First-principles data

Compound	Symmetry	Theory	Calculated min. direct gap (G0W0, incl. SOC) [eV]	Calculated difference between the direct and fundamental band gaps (G0W0+SOC) [eV]
Au2BaO4	I41/a, no. 88	G0W0 from r2SCAN (with r2SCAN's spin-orbit coupling added)	3.11	0.02